Simulation summary

formula & space group & theory & result \\
\hline
Ba8RhAu2Sn & P2/m & r²SCAN & first-neighbor distance r(Ba–Rh) 3.03 angstrom; first-neighbor distance r(Ba–Au) 3.31 angstrom; first-neighbor distance r(Ba–Sn) 3.39 angstrom \\
TaScBa2Se6 & No. 225 & r2SCAN+rVV10 & first-neighbor distance r(Ta–Se) 2.53 angstrom; first-neighbor distance r(Sc–Se) 2.61 angstrom; first-neighbor distance r(Ba–Se) 3.64 angstrom \\
BeBa2N2 & No. 139 & r²SCAN & first-neighbor distance r(Be–N) 1.54 angstrom; first-neighbor distance r(Ba–N) 2.70 angstrom \\
C24H10Cr2F4O10P2 & No. 2 & r2SCAN+rVV10 & first-neighbor distance r(H–C) 1.08 angstrom; first-neighbor distance r(C–O) 1.15 angstrom; first-neighbor distance r(C–F) 1.35 angstrom; shortest C–C bond length 1.39 angstrom; first-neighbor distance r(C–P) 1.81 angstrom; first-neighbor distance r(Cr–C) 1.86 angstrom \\
manganese(III) fluoride & No. 221 & r2SCAN+U & first-neighbor distance r(Mn–F) 1.92 angstrom \\
Mo2AlAgO8 & No. 15 & r²SCAN & first-neighbor distance r(Mo–O) 1.72 angstrom; first-neighbor distance r(Al–O) 1.88 angstrom; first-neighbor distance r(Ag–O) 2.35 angstrom \\
EuNp(PO4)2 & P-1 & r2SCAN+U & first-neighbor distance r(P–O) 1.53 angstrom; first-neighbor distance r(Np–O) 2.40 angstrom; first-neighbor distance r(Eu–O) 2.44 angstrom \\
C12H11NO6 & No. 2 & r2SCAN+rVV10 & first-neighbor distance r(C–H) 1.08 angstrom; first-neighbor distance r(C–O) 1.21 angstrom; first-neighbor distance r(O–N) 1.23 angstrom; shortest C–C bond length 1.35 angstrom \\
Zr3Fe2Si4 & C2/m & r²SCAN & first-neighbor distance r(Fe–Si) 2.26 angstrom; first-neighbor distance r(Zr–Si) 2.75 angstrom \\
Al3CuPt & No. 11 & r²SCAN & first-neighbor distance r(Cu–Al) 2.49 angstrom; first-neighbor distance r(Pt–Al) 2.51 angstrom \\
In9Ru4Y11 & No. 65 & r²SCAN & first-neighbor distance r(Ru–In) 2.78 angstrom; first-neighbor distance r(Y–Ru) 2.89 angstrom; first-neighbor distance r(Y–In) 3.14 angstrom \\
NiMgSi & No. 129 & r²SCAN & first-neighbor distance r(Ni–Si) 2.31 angstrom; first-neighbor distance r(Mg–Ni) 2.75 angstrom \\
Ga5Au2Sr & No. 12 & r²SCAN & first-neighbor distance r(Au–Ga) 2.57 angstrom; first-neighbor distance r(Sr–Au) 3.29 angstrom \\
germanium monosulfide & No. 51 & r2SCAN+rVV10 & first-neighbor distance r(Ge–S) 2.24 angstrom \\
GaPd4Ba2As3 & No. 115 & r²SCAN & first-neighbor distance r(Pd–As) 2.58 angstrom; first-neighbor distance r(Pd–Ga) 2.58 angstrom; first-neighbor distance r(Ba–Pd) 3.42 angstrom \\
PuCs2O3 & No. 36 & r²SCAN & first-neighbor distance r(Pu–O) 2.03 angstrom; first-neighbor distance r(Cs–O) 2.99 angstrom \\
Rh2IrSe6 & C2/m & r²SCAN & first-neighbor distance r(Rh–Se) 2.45 angstrom; first-neighbor distance r(Ir–Se) 2.49 angstrom \\
SrCF & C2/m & r²SCAN & shortest C–C bond length 1.25 angstrom; first-neighbor distance r(Sr–F) 2.49 angstrom \\
AmRb4O4 & No. 12 & r²SCAN & first-neighbor distance r(Am–O) 2.18 angstrom; first-neighbor distance r(Rb–O) 2.64 angstrom \\
Tl2AgF7 & Cmmm & r²SCAN & first-neighbor distance r(Tl–F) 2.14 angstrom; first-neighbor distance r(Ag–F) 2.79 angstrom \\
Tl3Mg5Rb2 & No. 139 & r²SCAN & first-neighbor distance r(Mg–Tl) 2.96 angstrom; shortest Mg–Mg bond length 3.10 angstrom; first-neighbor distance r(Rb–Tl) 3.82 angstrom \\
L12 zirconium trialuminide & No. 221 & r²SCAN & first-neighbor distance r(Zr–Al) 2.89 angstrom \\
SrCl2F8 & No. 97 & r²SCAN & first-neighbor distance r(Cl–F) 1.82 angstrom; first-neighbor distance r(Sr–F) 2.53 angstrom \\
C12H34Gd2N2O26P4 & No. 2 & r2SCAN+rVV10 & first-neighbor distance r(H–O) 0.97 angstrom; first-neighbor distance r(N–H) 1.05 angstrom; first-neighbor distance r(H–C) 1.09 angstrom; first-neighbor distance r(C–O) 1.24 angstrom; first-neighbor distance r(P–O) 1.50 angstrom; first-neighbor distance r(Gd–O) 2.30 angstrom \\
cobalt(III) phosphate & No. 7 & r2SCAN+U & first-neighbor distance r(P–O) 1.52 angstrom; first-neighbor distance r(Co–O) 1.83 angstrom \\
Bi2La4S9 & No. 62 & r2SCAN+rVV10 & first-neighbor distance r(Bi–S) 2.68 angstrom; first-neighbor distance r(La–S) 2.81 angstrom \\
Th2AcLaSb4 & No. 10 & r2SCAN+rVV10 & first-neighbor distance r(Th–Sb) 3.17 angstrom; first-neighbor distance r(La–Sb) 3.28 angstrom; first-neighbor distance r(Ac–Sb) 3.32 angstrom \\
AgCu2La2 & No. 127 & r²SCAN & shortest Cu–Cu bond length 2.51 angstrom; first-neighbor distance r(La–Cu) 2.97 angstrom; first-neighbor distance r(Cu–Ag) 3.10 angstrom \\
Tl3K4Cl8 & No. 12 & r2SCAN+rVV10 & first-neighbor distance r(K–Cl) 3.01 angstrom; first-neighbor distance r(Tl–Cl) 3.04 angstrom \\
C13H11NS2 & P-1 & r2SCAN+rVV10 & first-neighbor distance r(C–H) 1.08 angstrom; shortest C–C bond length 1.21 angstrom; first-neighbor distance r(C–N) 1.31 angstrom; first-neighbor distance r(C–S) 1.75 angstrom \\
GaCo4Fe2Si & No. 166 & r²SCAN & first-neighbor distance r(Co–Si) 2.38 angstrom; first-neighbor distance r(Fe–Co) 2.40 angstrom; first-neighbor distance r(Co–Ga) 2.46 angstrom \\
K3Sr2SbO6 & C2/m & r²SCAN & first-neighbor distance r(Sb–O) 2.04 angstrom; first-neighbor distance r(Sr–O) 2.52 angstrom; first-neighbor distance r(K–O) 2.67 angstrom \\